DFT results

When Ba2BiCl (R-3m, No. 166) is calculated with HSE06, the bulk modulus B0 is 20 GPa.

When Sr2Ca3Pt2 (C2/m) is calculated with PBEsol, the bulk modulus B0 is 32 GPa.

We ran SevenNet-l3i5 (machine-learned potential) on DyZnAl (P-62m, No. 189) and found that its bulk modulus B0 is 70 GPa.

We ran r2SCAN on Hf7AlN2 (Fm-3m, No. 225) (on the lattice of Ti7AlN2) and found that its bulk modulus B0 is 343 GPa.